First-principles data

Crystal & Space group & Case & Theory & Remark & Result \\
\hline
hexagonal Sc$_{4}$SnBiN$_{2}$ (scandium tin bismuth nitride) & P$\bar{6}$m2, hexagonal & (11$\bar{2}$0) surface, 5.0-Å-thick slab & r²SCAN+D3(BJ) & - & electron work function 3.40 eV \\
trigonal Hf$_{3}$S$_{3}$Se$_{2}$Te & P3m1, trigonal & neutral Hf vacancy defect ($\mathrm{Vac_{Hf}}$) (next to 3 S), 36-atom cell, chemical potentials of the pure elements & r²SCAN+D3(BJ) & - & defect formation enthalpy ΔH$_{f}$ 5.05 eV \\
tetragonal SrPd$_{2}$P$_{4}$ (strontium palladium phosphide) & I4/mmm, tetragonal & - & HSE06 & - & bulk modulus B$_{0}$ 99 GPa \\
orthorhombic ZrSb (zirconium antimonide) & Cmcm, orthorhombic & - & r²SCAN & - & D(E) averaged from about 0.4 eV below to about 0.4 eV above E$_{F}$ 0.576 states/eV per atom \\
tetragonal intermetallic Hf$_{2}$FeIn & P4/mmm, tetragonal & (110) surface, 6.4-Å-thick slab & MACE-MPA-0 (machine-learned potential) & - & surface energy γ 1.40 J m-2 \\
monoclinic Ca$_{2}$MnSbO$_{6}$ & C2/m, monoclinic & - & r²SCAN+rVV10 & not the ground state & maximum site-projected spin moment 3.425 μB \\
intermetallic SrCu & - & (11$\bar{2}$0) thin film, roughly 8 angstroms thick & optB88-vdW & - & D(E) averaged from about 0.2 eV below to about 0.2 eV above E$_{F}$ 0.497 states/eV per atom \\
trigonal intermetallic Zr$_{3}$Pt$_{2}$PdZn$_{3}$ & P31m, trigonal & neutral B interstitial ($\mathrm{B_{i}}$), 27-atom cell, chemical potentials of the pure elements & PET-OMAD-S (machine-learned potential) & - & defect formation enthalpy ΔH$_{f}$ 1.31 eV \\
monoclinic RaN$_{2}$ (radium nitride) & C2/c, monoclinic & (010) surface, 8.9-Å-thick slab & PBEsol & - & surface energy γ 0.62 J m-2 \\
Sc2NiAs & Amm2 & (010) surface, 5.5 Å film & PBEsol & - & surface energy γ 1.76 J m-2 \\
Sr2CuO2Cl2 & I4/mmm & neutral Sr vacancy, 35-atom cell, from the pure elements & PBEsol & - & defect formation enthalpy ΔH$_{f}$ 6.88 eV \\
tetragonal intermetallic Hf$_{2}$TiRh$_{3}$ & P4/mmm, tetragonal & - & PET-MAD-S 1.6 (machine-learned potential) & - & min. optical phonon freq. at Γ (imag. as negative) 50.54 cm^-1 \\
intermetallic Ba$_{3}$Ga$_{2}$ & - & (110) thin film, approximately 12 Å thick, with Eu on the outermost Ba sites & PBEsol & - & electron work function 2.52 eV \\
monoclinic Pt$_{3}$TaTeSe$_{7}$ & Pm, monoclinic & - & PET-MAD-S 1.6 (machine-learned potential) & doubtful: it includes the strain energy of another functional's geometry & formation enthalpy -0.54 eV atom⁻¹ \\
Ti2V2GeSi & P4mm & Mo substituting for V, 1 in 8 & HSE06 & - & D(E) averaged from about 0.4 eV below to about 0.4 eV above E$_{F}$ 0.399 states/eV per atom \\
rhombohedral BaThSb$_{2}$ (barium thorium antimonide) & R$\bar{3}$m, rhombohedral & (11$\bar{2}$0) surface, 6.9-Å-thick slab & r²SCAN+SOC & - & electron work function 3.34 eV \\
cubic BaZrO$_{3}$ & - & Cr-for-Zr substitution ($\mathrm{Cr_{Zr}}$), dopant: Cr, 12.5% & r²SCAN & - & total spin magnetic moment of the cell 2 μB; maximum site-projected spin moment 1.950 μB \\
orthorhombic Ti$_{4}$Ni$_{2}$P$_{3}$ (titanium nickel phosphide) & Amm2, orthorhombic & (010) surface, 21.4-Å-thick slab & HSEsol & - & D(E) averaged from about 0.2 eV below to about 0.2 eV above E$_{F}$ 0.383 states/eV per atom \\
orthorhombic CsSn$_{2}$Br$_{5}$ (cesium tin bromide) & Fmmm, orthorhombic & neutral Sn vacancy defect ($\mathrm{Vac_{Sn}}$), 32-atom cell, chemical potentials of the pure elements & PET-OMat-S (machine-learned potential) & - & defect formation enthalpy ΔH$_{f}$ 1.97 eV \\
Nb2WSi6 & C222 & Al substituting for Si (next to 2 Nb, 9 Si and 3 W), 4.17% Al & PBEsol & - & D(E) averaged from about 0.4 eV below to about 0.4 eV above E$_{F}$ 0.325 states/eV per atom \\
monoclinic CaPtGe (calcium platinum germanide) & P2$_{1}$/c, monoclinic & (001) surface, 7.0-Å-thick slab & HSE06 & - & calculated bandgap energy 0.00 eV \\
monoclinic InGaAlSb$_{3}$ (indium gallium aluminum antimonide) & Pm, monoclinic & neutral In vacancy defect ($\mathrm{Vac_{In}}$) (site 2 of 2), 48-atom cell, chemical potentials of the pure elements & PBEsol & doubtful & defect formation enthalpy ΔH$_{f}$ 1.53 eV \\
tetragonal intermetallic Ta$_{2}$MoMn & P4/mmm, tetragonal & - & r²SCAN & - & D(E) averaged from about 0.2 eV below to about 0.2 eV above E$_{F}$ 0.654 states/eV per atom; average v$_{F}$ 4.617 10⁵ m/s \\
tetragonal ordered V$_{2}$Mo$_{0.75}$W$_{0.25}$Ni & I4/mmm, tetragonal & - & BEEF-vdW & - & calculated bandgap energy 0.00 eV \\